DFT results

PBEsol predicts that a Si atom occupying a N lattice site in w-BN (substitution level 1/18) has an energy of substitution of 11.09 eV.
LDA gives a Cl atom occupying an O lattice site (4-fold site) in Ba2SrSn3O9 (No. 164) (substitution level 1/18) an energy of substitution of 3.19 eV.
PBEsol predicts that a C atom occupying a N lattice site (next to 4 Hf and 2 Ti) in Hf2ZrTiN4 (No. 47) (substitution level 1/16) has an energy of substitution of 1.60 eV.
PET-OMat-S (machine-learned potential) predicts that a Cd atom occupying a Ga lattice site (site 1 of 5) in Ga5P2As3 (No. 8) (substitution level 1/15) has an energy of substitution of 0.81 eV.
PBEsol predicts that a Sb atom occupying a Si lattice site (site 3 of 5) in Sn2Ge5Si5 (No. 6) (substitution level 1/10) (remark: doubtful) has an energy of substitution of 0.48 eV.
PBE+D3 predicts that a Se atom occupying a Te lattice site (site 2 of 6) in BiSb2Te3 (No. 156) (substitution level 1/18) (remark: doubtful: it includes the strain energy of another functional's geometry) has an energy of substitution of -0.16 eV.
MACE-MPA-0 (machine-learned potential) predicts that a B atom occupying a C lattice site in Ti4GaAlC2 (No. 187) (substitution level 1/8) has an energy of substitution of 1.46 eV.
vdW-DF-C09 gives a P atom occupying a S lattice site in 2H-WS2 (No. 194) (doped at 1 in 16, biaxially strained by +2% in the (0001) plane) an energy of substitution of 1.87 eV.
AM05 gives a Na atom occupying a Pb lattice site (site 2 of 2) in Pb3Se2Te (No. 12) (substitution level 1/15) (remark: doubtful: it includes the strain energy of another functional's geometry) an energy of substitution of -0.64 eV.
r2SCAN predicts that a Sb atom occupying a Se lattice site (site 2 of 3) in Mo2SSe3 (No. 156) (substitution level 1/12) (remark: doubtful: it includes the strain energy of another functional's geometry) has an energy of substitution of 1.98 eV.
PBE gives a Zn atom occupying an In lattice site in InPbTe2 (No. 166) (substitution level 1/7) an energy of substitution of 0.28 eV.
PBEsol predicts that Pt substituting for Pd in Pd (Fm-3m) (1 in 27) has an energy of substitution of -0.11 eV.
PBEsol predicts that Ag substituting for Cu in θ-Al2Cu (I4/mcm) (1 in 8) has an energy of substitution of 0.68 eV.
SevenNet-0 (machine-learned potential) gives an O atom occupying a N lattice site (next to 1 B) in GaAlB2N4 (No. 156) (substitution level 1/16) an energy of substitution of -1.94 eV.
LDA predicts that Ta substituting for Sn in BaPbSn2O6 (I-42m) (1 in 6) (remark: doubtful: it includes the strain energy of another functional's geometry) has an energy of substitution of -4.00 eV.
PET-MAD-S 1.6 (machine-learned potential) predicts that a Zn atom occupying an In lattice site in Ti2InN (No. 194) (substitution level 1/8) has an energy of substitution of 0.04 eV.
PBE gives a Br atom occupying a S lattice site (6-fold site) in a sheet of GeBi2S2Te2 (substitution level 1/8) (remark: doubtful: it includes the strain energy of another functional's geometry) an energy of substitution of 0.31 eV.
PBEsol gives an O atom occupying a N lattice site in Ti4C3N (No. 221) (substitution level 1/4) an energy of substitution of -1.95 eV.
PBEsol predicts that a N atom occupying a C lattice site in Zr4Al2CS (No. 164) (substitution level 1/4) has an energy of substitution of -2.25 eV.
PET-OMAD-S (machine-learned potential) gives Sc substituting for Ta in Ta (Im-3m) (1 in 32) an energy of substitution of 0.70 eV.
MACE-MPA-0 (machine-learned potential) gives Co substituting for Pd (site 1 of 2) in Pd3Ni4Ge4Si (Fmm2) (1 in 6) an energy of substitution of 0.97 eV.
PBEsol predicts that an Al atom occupying a Pb lattice site (site 1 of 3) in Pb5SSe4 (No. 12) (substitution level 1/15) has an energy of substitution of 0.31 eV.
SevenNet-l3i5 (machine-learned potential) gives a Sn atom occupying an As lattice site in BaCu2PAs (No. 107) (substitution level 1/5) an energy of substitution of 0.58 eV.
SevenNet-0 (machine-learned potential) predicts that a N atom occupying an O lattice site in YAgO2 (No. 194) (substitution level 1/16) has an energy of substitution of 4.47 eV.
MACE-MPA-0 (machine-learned potential) predicts that a S atom occupying a N lattice site (next to 6 Sc) in Sc2InN3 (No. 164) (substitution level 1/12) has an energy of substitution of 0.83 eV.
MACE-MPA-0 (machine-learned potential) predicts that an Al atom occupying a Si lattice site (7-fold site) in TiNiSi4 (No. 166) (substitution level 1/16) has an energy of substitution of 0.40 eV.
PBE+D3(BJ) predicts that an Y atom occupying a Hf lattice site in HfPtSe3Te (No. 156) (substitution level 1/4) has an energy of substitution of -1.04 eV.
PBEsol predicts that substitutional Al in cubic diamond (C) (substitution level 1/54) has an energy of substitution of 7.85 eV.
MACE-MPA-0 (machine-learned potential) gives a Se atom occupying a C lattice site in TaNbCN (No. 156) (substitution level 1/9) an energy of substitution of 2.87 eV.
PBE predicts that a Zn atom occupying an Al lattice site (site 4 of 5) in WMoAl10 (No. 149) (substitution level 1/30) has an energy of substitution of 0.52 eV.
PBEsol gives Sn substituting for Nb in Nb (Im-3m) (1 in 32) (remark: doubtful: it includes the strain energy of another functional's geometry) an energy of substitution of -0.85 eV.
LDA gives an O atom occupying a P lattice site in BP (No. 160) (substitution level 1/25) (remark: doubtful: it includes the strain energy of another functional's geometry) an energy of substitution of -0.92 eV.